DFT results

compound	space group	method	formation energy [eV/atom]
orthorhombic Sn₂GaAlZn₄Ba₂	Amm2	DFT-HSE06	-0.39